lithium magnesium orthosilicate (Li₂MgSiO₄) (I4̄) by r2SCAN => CBM effective mass 0.51 mₑ
SrPb₂S₃ (strontium lead sulfide) (P3̄m1) by r2SCAN => CBM effective mass 0.30 mₑ
SrSnN₂ (strontium tin nitride) (I4̄2d) by r²SCAN+rVV10 => CBM effective mass 0.26 mₑ
Ag3 P1 Se4 (Pmn2₁) by r2SCAN => CBM effective mass 0.20 mₑ
Rb₂LiInI₆ (rubidium lithium indium iodide) (Fm3̄m) by r²SCAN+rVV10 => CBM effective mass 0.28 mₑ
LaCuSe2 (P21/c) by r2SCAN => CBM effective mass 0.49 mₑ
As1 S3 Tl3 (R3m) by r²SCAN+rVV10 => CBM effective mass 0.43 mₑ
InBr (I41/amd) by r²SCAN, without spin-orbit coupling => CBM effective mass 0.27 mₑ
KSnAs (potassium tin arsenide) (P6₃mc) by r²SCAN+rVV10 => CBM effective mass 0.12 mₑ
La3 Mg1 N1 O4 (P4/mmm) by r2SCAN => CBM effective mass 0.43 mₑ
Ga2 Ge1 O5 (C2/c) by r2SCAN => CBM effective mass 0.27 mₑ
LiLa₂FeO₆ (lithium lanthanum iron oxide) (R3̄) by r²SCAN+U => CBM effective mass 2.51 mₑ
zinc phosphorus triselenide (Zn₂P₂Se₆) (R3̄) by r2SCAN => CBM effective mass 0.20 mₑ
hexagonal GeSb2Te4 (R-3m) by r²SCAN+rVV10 => CBM effective mass 0.15 mₑ
I2 Ni1 Se6 (P1̄) by r²SCAN+rVV10 => CBM effective mass 0.78 mₑ
Ca1 S4 Sb2 (R3̄m) by r2SCAN => CBM effective mass 0.34 mₑ
CsAgO₂ (cesium silver oxide) (Cmcm) by r2SCAN => CBM effective mass 2.28 mₑ
SrZn₂O₃ (strontium zinc oxide) (Immm) by r2SCAN => CBM effective mass 0.31 mₑ
Cl4 O2 W1 Zn1 (I4̄m2) by r²SCAN+D4 => CBM effective mass 0.29 mₑ
GaGe2Te (R3m) by r²SCAN+D4 => CBM effective mass 0.12 mₑ
Pb₂HgBr₆ (lead mercury bromide) (P1̄) by r2SCAN => CBM effective mass 1.09 mₑ
Cl4 I1 In1 Sn2 (I4/mcm) by r2SCAN => CBM effective mass 0.30 mₑ
BiCuHgS₃ (bismuth copper mercury sulfide) (Pc) by r²SCAN+rVV10 => CBM effective mass 0.19 mₑ
PIN (Pb₂InNbO₆) (Amm2) by r2SCAN => CBM effective mass 0.97 mₑ